crystal, symmetry, method, net moment [μB/atom]
Ga5As3Se3, Pmm2, r²SCAN+rVV10, 0.00